Simulation summary

Rb6Cr2Se7 (C2) / r2SCAN+rVV10 / mean atomic volume 34.8 Å³ per atom
W2Zr5Ge2C6 (P63/mmc) / r²SCAN / E_f -0.61 eV per atom